DFT results

RbK2P [Fm-3m]
functional: MACE-MPA-0+D3(BJ) (machine-learned potential)
shear modulus (Hill average): 13.06 GPa
Young's modulus (Hill average): 34.20 GPa
elastic constant C11: 38.62 GPa
elastic constant C12: 25.49 GPa
elastic constant C44: 20.64 GPa
Poisson's ratio (Hill average): 0.309

Hg5STe4 [R3m]
functional: Stillinger-Weber (force field)
shear modulus (Hill average): 15.48 GPa
Young's modulus (Hill average): 41.79 GPa
elastic constant C11: 69.23 GPa
elastic constant C12: 36.70 GPa
elastic constant C13: 33.42 GPa
elastic constant C33: 71.71 GPa

kesterite Ag2ZnSiS4
functional: PET-MAD-S 1.6 (machine-learned potential)
shear modulus (Hill average): 15.30 GPa
Young's modulus (Hill average): 42.44 GPa
elastic constant C11: 81.90 GPa
elastic constant C12: 58.71 GPa
elastic constant C13: 54.31 GPa
elastic constant C33: 69.40 GPa

Mg2ZnAsClI2 [Pm]
functional: PBEsol
shear modulus (Hill average): 7.64 GPa
Young's modulus (Hill average): 20.22 GPa
highest zone-centre vibration of the computed cell: 308.1 cm⁻¹
Poisson's ratio (Hill average): 0.323
longitudinal speed of sound in a polycrystal: 2.826 km/s
transverse speed of sound in a polycrystal: 1.445 km/s